DFT results

Q: What does PBEsol give for MgHfZrPd (space group P4mm, tetragonal)?
A: The calculated electronic band gap is 0.00 eV.

Q: What does PBEsol give for the (100) facet of ordered In₀.₂₅Ga₀.₇₅ (space group I4/mmm, tetragonal) (8.1 Å thick film)?
A: The calculated electronic band gap is 0.00 eV.

Task: estimate the GW (G0W0@r2SCAN) result for Mg4Ag2InGaS8 (space group Amm2).
Answer: calculated electronic band gap 3.39 eV

Q: What does HSE06 give for the (10-10) surface of Sc2ZrO (space group P63/mmc) (5.4 Å film)?
A: The calculated electronic band gap is 0.00 eV.

Q: What does OFR2 give for Pd2Zn5 (space group P4/mbm)?
A: The calculated electronic band gap is 0.00 eV.

Task: estimate the WC result for SrCa₂Ga₉ (space group R3̄m, rhombohedral).
Answer: calculated electronic band gap 0.00 eV

Q: What does HSE06 give for ZrMoO₄ (space group Cmmm, orthorhombic) (remark: doubtful)?
A: The calculated electronic band gap is 0.22 eV.

Task: estimate the r2SCAN+D4 result for Ba₃SeTe₂ (space group P3̄m1, trigonal).
Answer: calculated electronic band gap 2.00 eV